First-principles data

zinc blende Al0.67Sc0.33N co-doped with 4.17% Mg and 4.17% Si on the cation sites, fully relaxed, single Al28Sc16Si2Mg2N48 SQS by LDA (remark: not checked against measurements) => energy relative to the wurtzite phase 96.0 meV per formula unit
layered hexagonal GaN alloyed with Be and Ti (12.5% and 12.5% of the cation sublattice, respectively), flat layers imposed, fully relaxed, single Ga36Be6Ti6N48 SQS by PBEsol (remark: not checked against measurements) => energy relative to the wurtzite phase 316.8 meV per formula unit
vacancy-compensated Hf-doped Zn0.67Mg0.33O in the layered hexagonal phase, kept flat, with 4.17% Hf and 4.17% vacancies per cation site, fully relaxed, single Zn28Mg16Hf2O48 SQS by LDA (remark: not checked against measurements) => energy relative to the wurtzite phase 17.8 meV per formula unit
NaCl-type Zn0.67Mg0.33O with Sc on 4.17% of cation sites, compensated by 2.08% cation-site vacancies, fully relaxed, single Zn29Mg16Sc2O48 SQS by HSE06 on r²SCAN+rVV10 geometries (remark: the same calculation in r2SCAN+rVV10 missed its lab check) => energy relative to the wurtzite phase 67.1 meV per formula unit